DFT results

## InGeTe (space group R-3m, rhombohedral), temperature: 600
a constant relaxation time in r2SCAN with spin-orbit coupling results
Seebeck coefficient without doping at 600 K: -20 μV/K

## As2Te2Se (space group R-3m, rhombohedral), temperature: 600
a constant relaxation time in r2SCAN results
Seebeck coefficient without doping at 600 K: -116 μV/K

## CsPbBi (space group Imm2, orthorhombic)
a constant relaxation time in r2SCAN with spin-orbit coupling results
Seebeck coefficient without doping at 600 K: -117 μV/K
Seebeck coefficient with 10²⁰ electrons per cm³ at 600 K from the bands alone: -213 μV/K
Seebeck coefficient with 10²⁰ holes per cm³ at 600 K from the bands alone: 249 μV/K